DFT results

Calculations on Ca2 In2 O5 (#46) (+1% biaxial strain in the (001) plane) with PBE yield an electron effective mass m* of 0.33 m0.
With r2SCAN, we obtain for Ba1 Ca1 F4 (#123) (+3% biaxial strain in the (001) plane) an electron effective mass m* of 0.63 m0.
Calculations on Al1 As3 Ga2 (#156) (-2.25% biaxial strain in the (0001) plane) with rSCAN (remark: doubtful) yield an electron effective mass m* of 0.25 m0.
With PBEsol, we obtain for Ga4 Ge1 Hf1 O14 Si2 (#8) an electron effective mass m* of 0.36 m0.
With LDA, we obtain for Ge2 Sc2 Te5 (#164) (+3% biaxial strain in the (0001) plane, other dimensions held) an electron effective mass m* of 1.02 m0.
Calculations on BaPbTi2O6 (Pm) (-1.5% biaxial strain in the (001) plane) with PBEsol yield an electron effective mass m* of 0.71 m0.
Calculations on Ba1 Br1 F1 (#129) (on the lattice of BaFCl) with LDA yield an electron effective mass m* of 0.45 m0.
Calculations on tungsten(IV) sulfide (WS2) (#194) (+1.5% uniaxial strain along [1-100], other dimensions held) with GLLB-SC (remark: doubtful) yield an electron effective mass m* of 0.56 m0.
Experimentally, unstrained Nb2O5 (phase not stated) has an electron mass of 3 m_e (density-of-states). With PBEsol, we obtain for Nb2O5 (Pmm2) (+0.5% biaxial strain in the (010) plane) an electron effective mass m* of 0.57 m0.
Calculations on Cu2 O2 Pb1 (#15) with PBE yield an electron effective mass m* of 0.43 m0.
Calculations on zirconium titanate (ZrTiO4) (#115) (at 10 GPa) with PBEsol (remark: doubtful) yield an electron effective mass m* of 0.93 m0.
Calculations on Bi1 I4 Li1 (#12) with PBE+D3(BJ) yield an electron effective mass m* of 0.41 m0.
Calculations on LiSbSe2 (Cm) with r2SCAN (remark: doubtful: the gap is so narrow that the bands may be inverted) yield an electron effective mass m* of 0.07 m0.
Calculations on Na2Mg2CS (P4mm) (+1.5% biaxial strain in the (001) plane, other dimensions held) with r2SCAN yield an electron effective mass m* of 0.21 m0.
Calculations on Ag1 F5 Li4 (#166) (+3% biaxial strain in the (0001) plane, other dimensions held) with PBE yield an electron effective mass m* of 1.55 m0.
With GFN1-xTB (tight binding), we obtain for WMoS4 (C2/m) (at 6 GPa) (remark: doubtful) an electron effective mass m* of 0.89 m0.
Calculations on Mo3 S8 W1 (#25) (-0.8% biaxial strain in the (010) plane) with GFN1-xTB (tight binding) (remark: doubtful: it relaxed to a cell whose proportions differ from the given one's by over 8%) yield an electron effective mass m* of 0.87 m0.
Calculations on Al2 As5 In3 (#8) with PBEsol yield an electron effective mass m* of 0.03 m0.
Calculations on Al3 As2 In2 P3 (#160) (+2.4% biaxial strain in the (0001) plane) with RPBE yield an electron effective mass m* of 0.09 m0.
Calculations on ZrSiC2 (P63mc) (+1.5% biaxial strain in the (0001) plane, other dimensions held) with LDA yield an electron effective mass m* of 0.50 m0.
With PBEsol, we obtain for Ge1 O8 Si1 Sn2 (#156) an electron effective mass m* of 0.37 m0.
Calculations on zinc metagermanate (ZnGeO3) (#72) with PBE yield an electron effective mass m* of 0.32 m0.
Calculations on Al2 Ga1 In2 P5 (#160) (+0.5% biaxial strain in the (10-10) plane) with PBEsol yield an electron effective mass m* of 0.13 m0.
With r2SCAN, we obtain for YLuTa2O8 (C2) (+2.4% biaxial strain in the (001) plane, other dimensions held) an electron effective mass m* of 1.54 m0.
Calculations on Ge2 N8 Si1 Sn3 (#6) with RPBE yield an electron effective mass m* of 0.20 m0.
Calculations on Al1 Ni2 P1 Ti2 (#160) with PBEsol yield an electron effective mass m* of 0.91 m0.
With PBEsol, we obtain for Cd1 Mg2 Se4 Zn1 (#156) an electron effective mass m* of 0.12 m0.
Calculations on Ge1 In1 O7 Sc1 Si1 (#1) (+2.4% biaxial strain in the (001) plane, other dimensions held) with PBE yield an electron effective mass m* of 0.43 m0.
Calculations on gallium monosulfide (GaS) (#187) with r²SCAN+D3(BJ) yield an electron effective mass m* of 0.50 m0.
Calculations on InAlO3 (R32) (-2.25% biaxial strain in the (11-20) plane) with mBJ yield an electron effective mass m* of 0.35 m0.
Calculations on Hf1 O9 Pb3 Zr2 (#156) (+3% biaxial strain in the (0001) plane) with LDA yield an electron effective mass m* of 0.37 m0.
With revPBE, we obtain for Pb2TiSnO6 (Pmm2) (+1.5% biaxial strain in the (100) plane) an electron effective mass m* of 0.57 m0.